1. silicon calcium aluminum oxide glass (Ca/(Si+Ca+Al) = 0.35, Al/(Si+Ca+Al) = 0.29): r2SCAN+rVV10 (remark: a learned potential made the glass) gravimetric density 2.816 g/cm^3, elastic modulus 85.1 GPa, mean cation coordination number 4.83, bond length (mean) 2.012 Å, ΔE_form -3.22 eV atom⁻¹
2. Se-S-Sb glass (21 at.% S and 6 at.% Sb, balance Se): r2SCAN+rVV10 (remark: a learned potential made the glass) gravimetric density 3.922 g/cm^3, elastic modulus 12.1 GPa, average CN 2.06, bond length (mean) 2.346 Å, ΔE_form 0.0695 eV atom⁻¹